Computed values

According to DFT-LDA, the (11-20) surface of B2NP in R3m (8.7 Å film) has an E_vac − E_CBM of 4.88 eV.
At the PET-OMat-S (machine-learned potential) level, In2NiO4 spinel shows an average volume per atom of 13.2 Å^3/atom.
According to r2SCAN meta-GGA, the (11-20) Ni2PdPtSi2 surface in P3m1 (7.7 Å thick) has a near-Fermi-level density of states (DOS, window half-width ≈ 0.2 eV) of 0.481 states/eV per atom.
According to PBE+D3(BJ), an atomically thin sheet of β-GaSe in P6_3/mmc (1 monolayer) has a cleaving energy of 0.30 J m⁻².
At the r2SCAN+D4 level, an atomically thin sheet of InS in C2/m (3-layer stack) shows a calculated band gap Eg of 2.29 eV. In the lab, bulk InS (orthorhombic, Pnnm) shows a band gap of 1.9 eV.
According to LAK, a neutral V_{Mg} center (next to 10 Mg and 2 Sn) in SnMg6As in Amm2 (32-atom cell, μi = μi(pure element)) (remark: doubtful: it includes the strain energy of another functional's geometry) has a defect formation enthalpy ΔHf of 0.30 eV.
According to MACE-MPA-0+D3(BJ) (machine-learned potential), ordered SnSe1.25S0.75 in Cm has a K0 of 31 GPa.
At the GGA-PBE level, a P_{Se} center (site 2 of 7) in Pt3TiSSe7 in Pm (substituted fraction x = 1/14) shows a near-Fermi-level density of states (DOS, window half-width ≈ 0.4 eV) of 0.233 states/eV per atom.
According to r2SCAN meta-GGA, Ag2Cr3S6Te in P-62m (remark: doubtful: it includes the strain energy of another functional's geometry) has an enthalpy of formation of -0.44 eV atom⁻¹.
According to PET-MAD-S 1.6 (machine-learned potential), MoW2Si3Ge3 in C2 has an enthalpy of formation of -0.08 eV atom⁻¹.
At the r2SCAN meta-GGA level, WMoPb2O8 in I-4 shows an enthalpy of formation of -2.05 eV atom⁻¹.
According to GGA-PBEsol, an atomically thin sheet of BiP2V3C6 (remark: doubtful) has an E_vac − E_CBM of 5.70 eV.
According to GGA-PBE, a neutral V_{Ru} center in Al4CuRu in R-3m (24-atom host supercell) has a near-Fermi-level density of states (DOS, window half-width ≈ 0.4 eV) of 0.403 states/eV per atom.
According to GGA-PBE, the (111) surface of fluorite-type CoSi2 in Fm-3m (9.3 Å film) has a mean NN distance of 2.312 Å, a film thickness measured between the outermost atomic centers of 7.665 Å and a shortest interatomic distance d_min of 2.296 Å.
According to DFT-LDA, Au2Cu in C2/c (remark: doubtful: it includes the strain energy of another functional's geometry) has an enthalpy of formation of 0.02 eV atom⁻¹.
At the DFT-LDA level, Bi4O4I3Br in Pm shows a reciprocal of the direction-averaged inverse hole effective mass of 0.834 m₀.
According to PET-MAD-S 1.6 (machine-learned potential), the (11-20) surface of ZnS in R3m (3.8 Å film) has a surface energy of 0.44 J m⁻².
At the PBE+D3(BJ) level, a sheet of WMo2Se6 in Cm (2 layers) shows a mean NN distance of 2.531 Å, a thickness between the outermost atoms of 9.736 Å and a mean interlayer d-spacing of 6.376 Å.
At the PET-OMat-S+D3(BJ) (machine-learned potential) level, the (100) AlGa2NAs2 surface in I-4m2 (3.8 Å thick) shows a surface energy of 0.68 J m⁻².
According to r2SCAN meta-GGA, the (010) alpha-PbF2 surface in Pnma (5.8 Å thick) has a mean NN distance of 2.375 Å, a film thickness measured between the outermost atomic centers of 3.853 Å and a shortest interatomic distance d_min of 2.293 Å.
According to r2SCAN meta-GGA, the (010) Mo2NbTi surface in Imm2 (6.7 Å thick) has a near-Fermi-level density of states (DOS, window half-width ≈ 0.2 eV) of 1.236 states/eV per atom.
At the HSE06@PBE level, the (110) NaCl-type BaTe surface (12.5 Å thick) shows a calculated min. direct gap of 1.975 eV.
According to MACE-MPA-0 (machine-learned potential), O substituting for N in rock-salt HfN in Fm-3m (1 in 16) has a substitution energy E_sub of -1.22 eV.
According to GGA-PBEsol, Si substituting for P (next to 2 Al and 2 Ga) in GaAl2P3 in Imm2 (1 in 15) has a substitution energy E_sub of 2.26 eV.